Computed values

formula, space group, system, method, result
C₅FeO₅, "C2/c, monoclinic", external pressure of 4 GPa, r2SCAN+D3(BJ), calculated smallest direct gap 3.741 eV
InNi₂PdSb, "P3m1, trigonal", +3% (0001) biaxial strain, DFT-PBEsol, "density of states within about 0.2 eV of the Fermi level 0.550 states/eV per atom; energy relative to the unstrained cell 25.54 meV/atom; mean in-plane stress, positive in tension 8.033 GPa"